compound & symmetry & system & measured & functional & remark & result \\
\hline
Cu2ZnSnS4 & Pmc21 & - & - & revM06 & - & calculated electronic band gap 2.55 eV \\
monoclinic W3TaS3Se5 & Cm, No. 8 & neutral Se vacancy (site 1 of 5), 24-atom cell & - & r2SCAN+rVV10 & - & density of states within about 0.4 eV of the Fermi energy 0.323 states/eV per atom \\
trigonal Pt3Zr2S5Se5 & P3m1, No. 156 & neutral Se self-interstitial, 45-atom cell & - & rVV10 & - & density of states within about 0.4 eV of the Fermi energy 0.156 states/eV per atom \\
monoclinic lead sulfide (Pb6S5) & C2/m, No. 12 & (110) surface plane, 17.6 Å film & - & LDA & - & work function 3.55 eV \\
monoclinic niobium tungsten molybdenum selenide (NbW2MoSe8) & Cm, No. 8 & neutral Se vacancy (site 7 of 8), 24-atom cell & - & rVV10 & - & density of states within about 0.4 eV of the Fermi energy 0.185 states/eV per atom \\
chalcopyrite CdGeAs2 & I-42d & - & formation enthalpy = -64.8 kJ/mol, or -0.168 eV/atom & r2SCAN & - & heat of formation -0.15 eV atom⁻¹ \\
orthorhombic strontium aluminum telluride (SrAl2Te4) & Cccm, No. 66 & - & - & HSE06 & - & calculated largest eigenvalue gap in the neighborhood of the Fermi level 2.257 eV; calculated gap between the highest occupied and lowest unoccupied levels 2.257 eV \\
monoclinic silver manganese bromide (AgMnBr3) & C2/m, No. 12 & - & - & PBEsol+U & - & highest spin magnetic moment among all atomic sites 4.594 μ_B \\
TiW7O16 & P1 & - & - & PBEsol+DMFT & - & largest screened d-shell local moment in the paramagnetic phase 0.178 μ_B; largest unscreened (instantaneous) d-shell local moment 1.251 μ_B; ratio of the quasiparticle effective mass to the band mass 1.054 \\
VZn3Ga3 & R-3m & Li substituting for Zn, 1 in 12 & - & r2SCAN & - & ΔE_sub -0.18 eV \\
europium ruthenium arsenide (EuRu2As2) & - & slab cut parallel to the (101) plane, about 8 Å thick, with Sb for the outermost As & - & PBEsol+SOC & - & density of states within about 0.2 eV of the Fermi energy 1.550 states/eV per atom; highest spin magnetic moment among all atomic sites 6.456 μ_B; maximum magnitude of the site-projected orbital moment 0.434 μ_B \\
orthorhombic copper tantalum oxide (CuTa2O6) & Imm2, No. 44 & Ti atom occupying a Ta lattice site, 1 in 8 & - & vdW-DF2 & doubtful: it includes the strain energy of another functional's geometry & ΔE_sub 1.64 eV \\
LaIrAl & Pnma & neutral Al vacancy, 24-atom cell, from the pure elements & - & PBEsol & - & energy of formation 2.28 eV \\
Rh4InSn6 & I-42m & (001) surface, 9.7 Å film & - & WC & doubtful & density of states within about 0.2 eV of the Fermi energy 0.452 states/eV per atom \\
CoNi4 & I4/m & (001) surface, 3.5 Å film & - & PBEsol+SOC & - & density of states within about 0.2 eV of the Fermi energy 1.588 states/eV per atom; highest spin magnetic moment among all atomic sites 1.913 μ_B; maximum magnitude of the site-projected orbital moment 0.093 μ_B \\
tetragonal HfAgZn intermetallic & I4mm, No. 107 & (100) surface plane, 7.6 Å film & - & mBEEF & doubtful: it includes the strain energy of another functional's geometry & surface energy γ 1.56 J/m² \\
monoclinic Pd2Au2Ag3 intermetallic & C2/m, No. 12 & (100) surface plane, 8.8 Å film & - & HSE06 & doubtful & work function 4.43 eV \\
α-V2O5 & Pmmn, No. 59 & Sc atom occupying a vanadium lattice site, 1 in 8 & - & r2SCAN & doubtful & M_tot per cell 2 μ_B; highest spin magnetic moment among all atomic sites 1.511 μ_B \\
cubic CuBC4N4 & P-43m, No. 215 & Te atom occupying a Cu lattice site, 1 in 4 & - & PET-OMat-S+D3(BJ) (machine-learned potential) & - & ΔE_sub 3.23 eV \\
orthorhombic TiIr2 intermetallic & Cmmm, No. 65 & - & - & r2SCAN+rVV10 & doubtful: it includes the strain energy of another functional's geometry & heat of formation -0.86 eV atom⁻¹ \\
tetragonal potassium gold carbide (KAuC2) & P4/mmm, No. 123 & neutral Au vacancy, 32-atom cell & - & r2SCAN & doubtful: the moment doesn't fit the electron count, so bands are partly filled on this k-mesh & M_tot per cell 0.785 μ_B; highest spin magnetic moment among all atomic sites 0.130 μ_B \\
tetragonal Y4ScAu5 intermetallic & P4/mmm, No. 123 & (110) surface plane, 7.4 Å film & - & PBEsol & - & surface energy γ 1.15 J/m² \\
hexagonal ordered W0.75Mo0.25C & P-6m2, No. 187 & neutral Mo vacancy, 32-atom cell, from the pure elements & - & PBEsol & - & energy of formation 6.38 eV \\
WMo2Ru3 & P-6m2 & (11-20) surface, 5.5 Å film & - & r2SCAN & - & surface energy γ 2.86 J/m² \\
SnGe8Si & R3m & C substituting for Ge (site 4 of 8), 1 in 24 & - & PBEsol & doubtful: it relaxed to a cell whose proportions differ from the given one's by over 8% & density of states within about 0.4 eV of the Fermi energy 0.117 states/eV per atom \\
LaNiAu2 & Cmcm & (001) surface, 7.5 Å film & - & vdW-DF-C09 & - & density of states within about 0.2 eV of the Fermi energy 0.625 states/eV per atom \\
orthorhombic ordered Si0.75Ge0.25C & Amm2, No. 38 & - & - & HSE06 & - & reciprocal of the direction-averaged inverse hole effective mass 0.756 mₑ; energy relative to the composition-weighted average of SiC and GeC in their P42/mnm forms 10.77 meV per atom \\
monoclinic PbCu6Pt2Sr4As7 & Cm, No. 8 & far pair & - & r2SCAN+rVV10 & doubtful: the cells may differ in a second way, such as a distortion that only some of them made, so their differences needn't come from the stated change & defect pairing energy (negative when pairing is favourable) -0.202 eV \\
ScMnGe & P4/nmm & (001) surface, 13.4 Å film & - & vdW-DF2 & - & density of states within about 0.2 eV of the Fermi energy 0.552 states/eV per atom; spin polarization ratio near the Fermi energy -31.07 %; highest spin magnetic moment among all atomic sites 2.054 μ_B \\
cubic iron aluminum silicide (Fe2AlSi) & Pm-3m, No. 221 & neutral Si vacancy (site 1 of 2), 32-atom cell & - & r2SCAN & - & average outward movement of the atoms coordinating the defect site -0.085 Å; maximum host-atom displacement Δr_max 0.085 Å \\
hexagonal magnesium copper germanide (Mg2Cu3Ge) & P63/mmc, No. 194 & Fe atom occupying a Cu lattice site, 1 in 18 & - & PBEsol & - & ΔE_sub 0.67 eV \\
rhombohedral cobalt telluride (Co5Te6) & R-3, No. 148 & (10-11) surface plane, 5.4 Å film & - & r2SCAN & - & average nearest-neighbor distance 2.475 Å; slab thickness between the outermost nuclei 4.106 Å; minimum atomic pair distance r_min 2.453 Å \\